Simulation summary

Crystal	Space group	Theory	ΔH_f [eV atom⁻¹]
orthorhombic RbGd2CuSe4	Cmcm	GGA-PBE	-1.53
monoclinic Li2GeO3	C2/m	r2SCAN0	-2.16
Ti9O	C2/m	GGA-PBE	-0.56
RbFeF4	P4/mmm	r2SCAN+U	-2.82